Co28Al [I-43m, #217], neon at an interstitial site by r2SCAN meta-GGA => binding energy of one added Ne atom -7.44 eV, volume that one added Ne atom takes up 17.1 Å³, change of the cell's net moment with one Ne atom added 0.37 μB
ordered Hf0.5Ti0.5C [R-3m, #166], neon at an interstitial site by r2SCAN meta-GGA => binding energy of one added Ne atom -8.34 eV, volume that one added Ne atom takes up 15.5 Å³, change of the cell's net moment with one Ne atom added 0.00 μB
Al8Ge [I4/mmm, #139], neon at an interstitial site by r2SCAN meta-GGA (remark: sensitive to the k-mesh, with the framework broken) => binding energy of one added Ne atom -4.28 eV
Co2Al5 [P63/mmc, #194], neon at an interstitial site by r2SCAN meta-GGA => binding energy of one added Ne atom -4.70 eV, volume that one added Ne atom takes up 15.2 Å³, change of the cell's net moment with one Ne atom added 0.00 μB
Sr3Sn5 [Cmcm, #63], neon at an interstitial site by r2SCAN meta-GGA => binding energy of one added Ne atom -1.47 eV, volume that one added Ne atom takes up 22.9 Å³, change of the cell's net moment with one Ne atom added 0.00 μB